[ωB97M-V//ωB97X-D3(BJ)] gas-phase bond fission of GaF₂Br yielding GaFBr + F (remark: not checked against measurements): bond dissociation energy at 0 K = 5.08 eV
[PBE0-D3(BJ)//ωB97X-D3(BJ)] the gas-phase dissociation SbO2 → SbO + O (remark: not checked against measurements): bond dissociation energy at 0 K = 3.04 eV
[PBE0-D3(BJ)//ωB97X-D3(BJ)] the gas-phase dissociation Zn(OAc)2 → Zn(OAc) + OAc (remark: not checked against measurements): bond dissociation energy at 0 K = 4.22 eV
[CCSD(T)//ωB97X-D3(BJ)] Si(O)H(OH)(g) dissociating to Si(O)H(g) and OH(g) (remark: not checked against measurements): bond dissociation energy at 0 K = 5.43 eV
[r2SCAN-D4//ωB97X-D3(BJ)] gas-phase dissociation GaH3(NMe3) → GaH3 + NMe3 (remark: not checked against measurements): bond dissociation energy at 0 K = 1.12 eV
[r2SCAN-D4//ωB97X-D3(BJ)] gas-phase dissociation MnCp(OH) → Mn(OH) + Cp (remark: not checked against measurements): bond dissociation energy at 0 K = 3.09 eV
[r2SCAN-D4//ωB97X-D3(BJ)] gas-phase dissociation Ge(NMe2)3 → Ge(NMe2)2 + NMe2 (remark: not checked against measurements): bond dissociation energy at 0 K = 1.04 eV
[r2SCAN-D4//ωB97X-D3(BJ)] gas-phase dissociation SiH2(iBu) → SiH2 + iBu (remark: not checked against measurements): bond dissociation energy at 0 K = 2.77 eV
[B2GP-PLYP-D3(BJ)//ωB97X-D3(BJ)] Nb(SH)₂(g) dissociating to Nb(SH)(g) and SH(g) (remark: not checked against measurements): bond dissociation energy at 0 K = 3.78 eV
[ωB97M-V//ωB97X-D3(BJ)] the gas-phase dissociation MgCl(OMe) → Mg(OMe) + Cl (remark: not checked against measurements): bond dissociation energy at 0 K = 4.87 eV
[ωB97M-V//ωB97X-D3(BJ)] gas-phase dissociation tBuCHO → tBu + HCO, parent molecule: 2,2-dimethylpropanal (remark: not checked against measurements): bond dissociation energy at 0 K = 3.40 eV
[ωB97M-V//ωB97X-D3(BJ)] gas-phase dissociation Mo(NtBu)(OH)2 → Mo(NtBu)(OH) + OH (remark: not checked against measurements; a ground state's spin is unsure): bond dissociation energy at 0 K = 4.27 eV
[r2SCAN-D4//ωB97X-D3(BJ)] gas-phase bond fission of Ti(SiH₃)Cl₃ yielding Ti(SiH₃)Cl₂ + Cl (remark: not checked against measurements): bond dissociation energy at 0 K = 4.54 eV
[ωB97M-V//ωB97X-D3(BJ)] the gas-phase dissociation ZnEt(SH) → ZnEt + SH (remark: not checked against measurements): bond dissociation energy at 0 K = 3.67 eV
[r2SCAN-D4//ωB97X-D3(BJ)] gas-phase dissociation PdH(acac) → Pd(acac) + H, acac: acetylacetonato (remark: not checked against measurements): bond dissociation energy at 0 K = 2.39 eV
[B2GP-PLYP-D3(BJ)//ωB97X-D3(BJ)] the gas-phase dissociation AlMe(SiH3) → Al(SiH3) + CH3 (remark: not checked against measurements): bond dissociation energy at 0 K = 2.05 eV
[ωB97M-V//ωB97X-D3(BJ)] gas-phase dissociation LuMe3 → LuMe2 + CH3 (remark: not checked against measurements): bond dissociation energy at 0 K = 2.90 eV
[B2GP-PLYP-D3(BJ)//ωB97X-D3(BJ)] gas-phase bond fission of MgCl(NCO) yielding Mg(NCO) + Cl (remark: not checked against measurements): bond dissociation energy at 0 K = 4.68 eV
[PBE0-D3(BJ)//ωB97X-D3(BJ)] gas-phase bond fission of MoCl₃Br₂ yielding MoCl₃Br + Br (remark: not checked against measurements): bond dissociation energy at 0 K = 1.27 eV
[r2SCAN-D4//ωB97X-D3(BJ)] gas-phase dissociation SiH2(NEt2)2 → SiH(NEt2)2 + H (remark: not checked against measurements): bond dissociation energy at 0 K = 3.71 eV
[r2SCAN-D4//ωB97X-D3(BJ)] reaction BrF(g) → Br(g) + F(g) (remark: not checked against measurements): bond dissociation energy at 0 K = 2.54 eV
[ωB97M-V//ωB97X-D3(BJ)] gas-phase bond fission of Ir(O)H yielding IrO + H (remark: not checked against measurements; a ground state's spin is unsure): bond dissociation energy at 0 K = 2.97 eV
[B2GP-PLYP-D3(BJ)//ωB97X-D3(BJ)] gas-phase dissociation InMe(iPr) → InMe + iPr (remark: not checked against measurements): bond dissociation energy at 0 K = 0.67 eV
[B2GP-PLYP-D3(BJ)//ωB97X-D3(BJ)] gas-phase bond fission of InHI yielding InH + I (remark: not checked against measurements): bond dissociation energy at 0 K = 1.65 eV